Simulation summary

Within DFT (r2SCAN), Cd2Mg2S3Se (space group Pmm2) is found to have a static dielectric constant of 7.7.